Computed values

[GGA-PBEsol] h-boron nitride (P63/mmc), defect pair of a magnesium-on-boron substitution and a carbon-on-boron substitution (Mg_B–C_B), C1-symmetric configuration, charge +1, at the experimental lattice: length of the shortest C–N bond at the defect center = 1.310 Å